{"compound": "pristine α-Al2O3(0001)", "system": "C atom (bonded to 3 H and N; one of 6 alike) of intact adsorbed Al(NMe2)3, areal coverage of 0.73 per square nanometer", "method": "HSE06 ΔSCF on r2SCAN+rVV10 geometries", "remark": "its lab check passed, but had no case like this; partly dissociated, with a bond stretched by over 18%", "C 1s core-level binding energy (CLBE, from the surface's pre-adsorption vacuum level, aligned to one measured peak) [eV]": 290.62}
{"compound": "(2×2) adatom and rest-atom reconstruction of bare Si(111)", "system": "C atom (bonded to H and 2 C, and to Si of the surface; one of 2 alike) of intact adsorbed aniline, areal coverage of 0.65 per square nanometer", "method": "r2SCAN ΔSCF on r2SCAN+rVV10 geometries", "remark": "the real surface's full reconstruction is left out", "C 1s core-level binding energy (CLBE, from the surface's pre-adsorption vacuum level, aligned to one measured peak) [eV]": 289.12}
{"compound": "clean (0001) surface of ruthenium", "system": "C atom (in C14H18Ru; bonded to 2 H and 2 C; one of 2 alike) of reacted Ru(EtCp)2 (rearranged), areal coverage of 0.99 per square nanometer", "method": "RPBE ΔSCF on r2SCAN+rVV10 geometries", "remark": "its lab check passed, but had no case like this; other products may be lower; the hole is probably overscreened in this small cell; a charge-transfer final state, so the main line may lie higher", "C 1s binding energy (referenced to the Fermi level, calibrated to one measured line) [eV]": 285.64}
{"compound": "bare AlN(10-10)", "system": "C atom (in C9H17N2Zr; bonded to H, 2 C and Zr; one of 5 alike) of reacted ZrCp(NMe2)3 (split into C9H17N2Zr (on Al and N) and C2H6N (on Al)), coverage 0.59 per nm²", "method": "HSE06 ΔSCF on r2SCAN+rVV10 geometries", "remark": "its lab check passed, but had no case like this; other products may be lower", "C 1s core-level binding energy (CLBE, from the surface's pre-adsorption vacuum level, aligned to one measured peak) [eV]": 290.26}
{"compound": "hydroxylated monoclinic ZrO2(-111), with 4.5 bridging OH per nm²", "system": "C atom (bonded to 2 H and 2 C; one of 2 alike) of intact adsorbed BuNH2, coverage 0.75 per nm²", "method": "PBEsol ΔSCF on r2SCAN+rVV10 geometries", "remark": "its lab check passed, but had no case like this; a bond of the surface opens", "C 1s core-level binding energy (CLBE, from the surface's pre-adsorption vacuum level, aligned to one measured peak) [eV]": 289.70}
{"compound": "clean (-111) face of HfO2 in the monoclinic phase", "system": "C atom (in CH3S; bonded to 3 H and S) of reacted MeSH (split into CH3S (on Hf) and H (on O)), areal coverage of 0.76 per square nanometer", "method": "HSE06 ΔSCF on r2SCAN+rVV10 geometries", "remark": "its lab check passed, but had no case like this; other products may be lower", "C 1s core-level binding energy (CLBE, from the surface's pre-adsorption vacuum level, aligned to one measured peak) [eV]": 290.16}
{"compound": "C-type (bixbyite) Y2O3(111) without adsorbates", "system": "C atom (in C5H7O2; bonded to 3 H and C; one of 2 alike) of reacted acetylacetone (enol) (split into C5H7O2 (on Y) and H (on O)), areal coverage of 0.52 per square nanometer", "method": "r2SCAN ΔSCF on r2SCAN+rVV10 geometries", "remark": "its lab check passed, but had no case like this; other products may be lower", "C 1s core-level binding energy (CLBE, from the surface's pre-adsorption vacuum level, aligned to one measured peak) [eV]": 290.40}
{"compound": "bare In0.5Ga0.5As(110)", "system": "C atom (in C2H6Ga; bonded to 3 H and Ga; one of 2 alike) of reacted GaMe3 (split into C2H6Ga (on As) and CH3 (on Ga)), coverage 0.69 per nm²", "method": "PBEsol ΔSCF on r2SCAN+rVV10 geometries", "remark": "its lab check passed, but had no case like this; the alloy is an ordered stand-in; other products may be lower", "C 1s core-level binding energy (CLBE, from the surface's pre-adsorption vacuum level, aligned to one measured peak) [eV]": 288.70}
{"compound": "(101)-oriented α-cristobalite SiO2 with a single-silanol surface concentration of 4.9 × 10¹⁴ cm⁻²", "system": "C atom (in C10H10O3Y; bonded to H, 2 C and Y; C-C 1.40 Å, C-Y 2.64 Å) of the adsorbed product of the step O-Y(C5H5)2* + O3 → O-Y(C5H5)(C5H5O3)* (earlier: YCp3 binds at O-H and loses Cp as CpH), areal coverage of 0.61 per square nanometer", "method": "PBEsol ΔSCF on r2SCAN+rVV10 geometries", "remark": "its lab check passed, but had no case like this; the product may have lower forms", "C 1s core-level binding energy (CLBE, from the surface's pre-adsorption vacuum level, aligned to one measured peak) [eV]": 290.27}
{"compound": "clean (111) surface of copper", "system": "C atom (bonded to 3 H and C; 6.6 Å above the adsorbate-free surface's top heavy atom) of intact adsorbed Si(OEt)4, areal coverage of 0.67 per square nanometer", "method": "r2SCAN ΔSCF on r2SCAN+rVV10 geometries", "remark": "its lab check passed, but had no case like this; a charge-transfer final state, so the main line may lie higher", "C 1s binding energy (referenced to the Fermi level, calibrated to one measured line) [eV]": 286.55}
{"compound": "diamond(111), with one H on each top C atom", "system": "surface C atom (bonded to 3 C, and to Zn of the adsorbate; level with the adsorbate-free surface's top heavy atom) beside the adsorbed product of the step C-H* + ZnEt2 → C-ZnEt* + C2H6, areal coverage of 1.14 per square nanometer", "method": "r2SCAN ΔSCF on r2SCAN+rVV10 geometries", "remark": "its lab check passed, but had no case like this; the product may have lower forms", "C 1s core-level binding energy (CLBE, from the surface's pre-adsorption vacuum level, aligned to one measured peak) [eV]": 287.32, "C 1s chemical shift referenced to the substrate's own C 1s line [eV]": -0.88, "initial-state contribution to the C 1s core-level shift relative to the substrate peak [eV]": -0.65, "C 1s core-level shift from the substrate line (final-state part only) [eV]": -0.23}
{"compound": "clean (111) surface of platinum", "system": "C atom (in C6H18N3Si; bonded to 3 H and N; C-N 1.48 Å; one of 5 alike) of reacted SiH(NMe2)3 (split into C6H18N3Si (on Pt) and H (on Pt)), areal coverage of 0.94 per square nanometer", "method": "r2SCAN ΔSCF on r2SCAN+rVV10 geometries", "remark": "its lab check passed, but had no case like this; other products may be lower", "C 1s binding energy (referenced to the Fermi level, calibrated to one measured line) [eV]": 285.38}